We ran DFT-PBEsol on the point defect V_Pt (q = 0) (13-fold site) in Ba₃Pt₇B₂ (C2/m, monoclinic) (36-site supercell) and found that its N(E) within ~0.4 eV of EF is 0.305 states/eV per atom.
We ran DFT-r2SCAN on TaVSi (Pnma, orthorhombic) and found that its volume per atom is 14.5 Å^3/atom.
When ScIn₂CrO₆ (R3, rhombohedral) is calculated with HLE16, the calculated maximum bandgap in the neighbourhood of the Fermi energy is 1.877 eV and the calculated occupied-unoccupied gap is 1.877 eV.
When the point defect F_O (3-fold site) in MgRh₂BiO₆ (R3, rhombohedral) (1/24 substitution) is calculated with SevenNet-0 (machine-learned potential), the substitutional energy is -1.19 eV.
We ran DFT-PBEsol on Zr₂VC (P6₃/mmc, hexagonal) and found that its B0 is 133 GPa.
When MgLaCuP₂ (P3m1, trigonal) is calculated with DFT-r2SCAN, the volume per atom is 20.6 Å^3/atom.
When the point defect Cl_S (next to 2 Hf and 1 Zr) in a sheet of HfZrTiS₆ (with 8.33% chlorine) is calculated with DFT-r2SCAN (remark: doubtful), the M_tot per cell is 1 Bohr magnetons and the maximum local spin moment is 0.372 Bohr magnetons.
We ran DFT-HSE06 on the (10-10) surface of Sc4Ni2ZnGa (R-3m) (3.9 Å film) and found that its calculated electronic band gap is 0.00 eV.